HSE06 hybrid DFT gives delta-Lu6UO12 a calculated band gap of 3.63 eV.
TM predicts that TiRh2Al intermetallic (Fm-3m) (same cell size and shape as TiCo2Al) has a calculated band gap of 0.00 eV.
DFT (PBEsol) predicts that Al5S6 (C2/m) has a calculated band gap of 0.00 eV.
r²SCAN+rVV10 gives TeBr (C2/m) ([010], [100] shear strain component = +3.38%) a calculated band gap of 0.94 eV.
PBEsol0 predicts that gold zinc indium selenide (AuZnInSe3) (Cm) (same cell size and shape as AgZnInSe3) has a calculated band gap of 0.63 eV.
WC predicts that Lu3PtAu2 intermetallic (P4/mmm) has a calculated band gap of 0.00 eV.
rVV10 predicts that BeHg3STe3 (R3m) has a calculated band gap of 0.00 eV.
vdW-DF2 predicts that barium cadmium oxide (BaCd3O4) (Cmmm) (same cell size and shape as BaSr3O4) has a calculated band gap of 0.00 eV.